{"compound": "reaction AlI3* → AlI2* + I* on Al-terminated θ-CuAl2(001) precovered with 2.2 hfac per nm²", "system": "1.83 nm² cell, hfac: hexafluoroacetylacetonate", "method": "rev-vdW-DF2", "remark": "the layer has a lower arrangement that the search missed; the surface itself rearranges; the layer rearranges into a lower form than its reference; the search may have missed a lower arrangement of the layer; the barrier may be too low, as DFT didn't follow the whole path", "stretched Al-I bond length in the TS geometry (bond breaking) [angstrom]": 3.07, "transition-state imaginary-mode wavenumber with immobile slab atoms, sign dropped [cm^-1]": 41, "Q_ads^TS (Bader, net) [e]": -0.91, "zero-point vibrational energy correction to the forward reaction barrier [eV]": -0.03}